{"compound": "Cs₂MoBr₆", "space_group": "Fm-3m", "system": "substitutional indium impurity at the molybdenum site (In_Mo), on 1 of 4 sublattice sites", "method": "PBEsol+DMFT", "largest lasting moment of a d shell in the paramagnet [μB]": 1.665, "largest instantaneous moment of a d shell [μB]": 2.189}
{"compound": "Hf₅AlSn₂", "space_group": "C2/c", "system": "substitutional titanium impurity at the hafnium site (Ti_Hf) (15-fold site), on 1 of 20 sublattice sites", "method": "DFT-HSE06", "density of states within about 0.4 eV of the Fermi level [states/eV per atom]": 0.614}
{"compound": "Mo₃Te₄", "space_group": "R-3", "system": "substitutional manganese impurity at the molybdenum site (Mn_Mo), on 1 of 12 sublattice sites", "method": "DFT-HSE06", "remark": "doubtful: it includes the strain energy of another functional's geometry", "substitution energy [eV]": 1.9}
{"compound": "ordered Rb₀.₇₅K₀.₂₅InSbH", "space_group": "R3m", "method": "DFT-r2SCAN", "mean electron effective mass [electron masses]": 0.09}
{"compound": "ordered Sc₂Te₁.₅Se₁.₅", "space_group": "C2", "method": "SevenNet-l3i5+D3(BJ) (machine-learned potential)", "transverse speed of sound in a polycrystal [km/s]": 2.022, "elastic Debye temperature [K]": 227.5}
{"compound": "β-zinc molybdenum oxide(001)", "system": "4.9 Å thick film", "method": "DFT-r2SCAN", "ionization potential [eV]": 8.1}
{"compound": "Ru₂Co(11-20)", "space_group": "P-6m2", "system": "6.6 Å thick film", "method": "DFT-HSE06", "density of states within about 0.2 eV of the Fermi level [states/eV per atom]": 0.526, "spin polarisation near the Fermi level [%]": -4.95, "largest spin moment on one atom [μB]": 2.239}
{"compound": "MgPbSn₂Te₄", "space_group": "P2/m", "system": "substitutional antimony impurity at the lead site (Sb_Pb), on 1 of 4 sublattice sites", "method": "r2SCAN+rVV10", "remark": "doubtful", "net spin moment of the cell [μB]": 0.310, "largest spin moment on one atom [μB]": 0.115}